Within r2SCAN, Ca3Dy2O6 (space group C2/m) is found to have a bulk modulus of 104 GPa.